Within RPBE, Ru at the Σ5 (310)[001] symmetric tilt grain boundary in fcc Ir (1.07 solute atoms per nm²) (remark: the same calculation in r2SCAN missed its lab check) is found to have a segregation energy from its most stable site in bulk Ir (negative if bound) (most stable site) of -0.06 eV.